{"compound": "Zr2ZnIn", "space_group": "I4/mmm", "system": "(100) surface, 4.3 Å film", "method": "r²SCAN+SOC", "density of states within about 0.2 eV of the Fermi energy [states/eV per atom]": 1.704}
{"compound": "CoRhTi4", "space_group": "P4/mmm", "system": "(110)-oriented surface, film thickness 8.5 Å", "method": "DFT-LDA", "work function Φ [eV]": 3.81}
{"compound": "MoV2B6", "space_group": "P6/mmm", "method": "AM05", "density of states within about 0.4 eV of the Fermi energy [states/eV per atom]": 0.435}
{"compound": "Ti2Ni", "space_group": "Fd-3m", "system": "Mg substituting for Ti (14-fold site), 1 in 16", "method": "optPBE-vdW", "density of states within about 0.4 eV of the Fermi energy [states/eV per atom]": 1.409}
{"compound": "In6NPAs4", "space_group": "Pm", "system": "neutral As self-interstitial (As_{i}), 24-atom supercell", "method": "r2SCAN meta-GGA", "maximum atomic displacement in the host lattice [Å]": 1.014}
{"compound": "MoZrHf", "system": "(100) film, approx. thickness 8 Å, Sc instead of the outermost Zr", "method": "DFT-LDA", "calculated electronic band gap [eV]": 0.00}
{"compound": "In5Al2As6Sb", "space_group": "Cm", "system": "neutral In-on-Al antisite (next to 4 As), 28-atom cell, from the pure elements", "method": "DFT-LDA", "remark": "doubtful: it includes the strain energy of another functional's geometry", "defect formation enthalpy ΔHf [eV]": 0.38}
{"compound": "Mg3ZnAl3Ge2", "space_group": "P31m", "system": "neutral Mg interstitial, 27-atom cell, from the pure elements", "method": "r2SCAN meta-GGA", "defect formation enthalpy ΔHf [eV]": 3.12}
{"compound": "Al4Au8Y", "space_group": "P-1", "system": "neutral vacancy on the Al sublattice (V_{Al}), 26-atom supercell", "method": "r2SCAN meta-GGA", "density of states within about 0.4 eV of the Fermi energy [states/eV per atom]": 0.354}
{"compound": "AlGaBAs3", "space_group": "Imm2", "method": "DFT (PBEsol)", "remark": "doubtful: it relaxed to a cell whose proportions differ from the given one's by over 8%", "calculated electronic band gap [eV]": 0.60}
{"compound": "GaNa3I4", "space_group": "I4/mmm", "system": "substitutional Si on the Ga site (Si_{Ga}), 1/4 substitution", "method": "r2SCAN meta-GGA", "remark": "doubtful", "total magnetic moment per cell [Bohr magnetons]": 0.333, "largest atomic spin magnetic moment [Bohr magnetons]": 0.183}
{"compound": "Ta5Fe", "space_group": "P4/mmm", "system": "(110) surface, 9.0 Å film", "method": "DFT (PBEsol)", "magnetic moment per atom [Bohr magnetons per atom]": 0.08}
{"compound": "RhTa2", "space_group": "I4/mcm", "system": "(100)-oriented surface, film thickness 12.5 Å", "method": "r2SCAN meta-GGA", "average nearest-neighbour interatomic distance [Å]": 2.638, "film thickness measured between the outermost atomic centers [Å]": 10.61, "shortest interatomic distance [Å]": 2.588}
{"compound": "Fe8RuMo3", "space_group": "P3m1", "system": "neutral Mo antisite on the Fe site (Mo_{Fe}) (site 2 of 4), 36 atoms per supercell, pure elements as reference", "method": "DFT (PBEsol)", "defect formation enthalpy ΔHf [eV]": 0.48}
{"compound": "Al5Ag2Sr", "space_group": "Immm", "method": "r2SCAN meta-GGA", "cell length a [Å]": 4.177, "cell length b [Å]": 7.500, "unit-cell parameter c [Å]": 10.12}
{"compound": "Pd7InGe2", "space_group": "Fmmm", "system": "Sb substituting for Ge, 1 in 6", "method": "MVS", "density of states within about 0.4 eV of the Fermi energy [states/eV per atom]": 0.325}